| Crystal | Space group | Case | Theory | Remark | Slope of the formation energy with tensile biaxial strain in the (001) plane (charge 0) [meV/%] | Slope of the formation energy with tensile strain under uniaxial stress along [100] (charge 0) [meV/%] |
|---|---|---|---|---|---|---|
| monoclinic hafnium oxide | P21/c, no. 14 | Lu_Hf-V_O associate, in its lowest form at each charge | r²SCAN | the supercell may bias an open shell's anisotropy; not checked against measurements | -30 | -24 |